Simulation summary

| Crystal | Symmetry | Case | Theory | Fermi-level DOS per atom [states/(eV atom)] |
|---|---|---|---|---|
| Ag | Fm-3m | free-standing 1.19 nm thick (111) film, 5 atomic layers | RPBE on rescaled r2SCAN geometries | 0.300 |